crystal; space group; theory; photon-energy span of the hyperbolic band [eV]; chroma; L*; a* (CIE 1976 L*a*b*); yellowness (b*); smallest principal plasma frequency ħω_p [eV]
V2WMo; F-43m; r²SCAN; 0.00; 3; 80.8; -1; 3; 7.23
monoclinic Pt₆Si₅; P2₁/m, monoclinic; r²SCAN; 0.00; 0.0; 76; 0.00; 0.0; 1.73